the reaction CH2CHCH2* → CH2CHCH* + H* on Rh(111)
functional: RPBE//rev-vdW-DF2
remark: not checked against measurements
ΔE of reaction with adsorbates at infinite separation: 0.19 eV

elementary step acac* → CH3CCHC(CH3)O* + O* on NiAl(110) terminated by both Al and Ni, acac: acetylacetonate
functional: RPBE//rev-vdW-DF2
remark: not checked against measurements
ΔE of reaction with adsorbates at infinite separation: 0.70 eV

otherwise H-covered diamond(001)-2×1, reaction CH3* → CH2* + H* (decomposition of an adsorbed fragment; the group's H moves to a surface C atom that is bonded to its site) at the two atoms of one dimer (C-CH3 and bare C), 1.01 nm² cell
functional: ωB97M-V//r2SCAN+rVV10 with a CCSD(T) cluster correction
remark: not checked against measurements
reaction energy ΔE: -0.29 eV

the reaction PF2O* → PF2* + O* on Ru(0001)
functional: r2SCAN+rVV10//rev-vdW-DF2
remark: not checked against measurements
ΔE of reaction with adsorbates at infinite separation: -0.29 eV